* gas-phase reaction GaH2Me → GaHMe + H: PBE0-D3(BJ) R(Ga-H_LG) in the reactant, LG = leaving group 1.560 angstrom, summed Wiberg-Mayer bond order to the departing ligand 0.94, reciprocal of the compliance constant of the bond that breaks 221 N/m, Q_Bader(L), L = leaving ligand, reactant geometry -0.41 e, electronic bond dissociation energy without fragment relaxation 341 kJ mol⁻¹